Computed values

formula & system & theory & remark & result \\
\hline
amorphous HfO2 between Ti3AlC(001) electrodes & O atom (bonded to 1 Ti at 2.01 Å and 2 Hf at 2.02 to 2.16 Å; 2.8 Å from the defect's centre; 2.2 Å into the amorphous HfO2 from the electrode's outer plane) at C on O's site (0.4 Å outside the electrode's outer plane) in a stack & PBEsol ΔSCF on r2SCAN geometries & atoms' shifts narrowly missed their lab check; one small model of the interface; includes a wider rearrangement of the stack; atoms move off their sites; the stack's own moments are left out & O 1s core-level shift relative to the same atom in the defect-free structure -0.39 eV; O 1s ΔBE, initial-state part (with defect minus without, same atom) -0.33 eV; final-state contribution to the O 1s core-level shift relative to the same atom without the defect -0.06 eV \\
a 6-atom Nb cluster on α-cristobalite SiO2(101) with 4.9 F per nm² & - & r2SCAN+rVV10 & this method missed its lab check; reactions weren't searched for, so a lower one may exist & energy of the surface-bond-breaking configuration relative to the lowest-energy intact configuration -1.21 eV \\
Br-substituted β-Si$_3$N$_4$(0001) (rearranged, initially clean, 2.0 N replaced per nm², 3 Br per replaced N) & reaction N(surface) + 3 HBr(g) → 3 Br(surface) + NH3(g), 1.50 nm² cell & RPBE//r2SCAN+rVV10 & not checked against measurements; a rebuilt layer, which a real surface needn't reach; its edge-sharing tetrahedra may be unusually reactive & ΔE$_r$ averaged over coverage from 0 to this value -5.86 eV; interval-averaged reaction energy (coverage from 1.3/nm² to the current coverage) -6.32 eV \\
hydroxylated α-Al2O3(0001), with 15.3 bridging OH per nm² & band of the symmetric C-H stretch of CH3 bonded to Si (3 modes per cell) at the reacting site before the step O-SiMe3* + ZnEt2 → O-ZnEt* + SiMe3Et (earlier: SiMe3(NMe2) binds at O-H and loses NMe2 as HNMe2), 1.4 nm² cell & r2SCAN+rVV10 & such values missed their lab check in r2SCAN+rVV10 & harmonic wave number of the lowest-energy mode in the band 2993 cm^-1; harmonic vibrational frequency of the band's highest mode 3003 cm^-1 \\